Simulation summary

* a free-standing (201) film of 3 cation layers cut from antipolar orthorhombic (Pbca) HfO2, indexed on a 10.0 × 5.2 × 5.0 Å cell, bare: one-shot HSE06 on r2SCAN+rVV10 orbitals and geometries (remark: not checked against measurements; the film left that phase as it relaxed, and what it became depends on the search; the k-mesh can miss a band edge) IP (average of both sides) 7.66 eV, mean electron affinity of the two faces 1.96 eV, computed E_gap (counting any surface states) 5.70 eV